Simulation summary

Within LDA, TiMoS$_{2}$Se$_{2}$ (space group P3m1) is found to have a calculated band gap of 0.00 eV.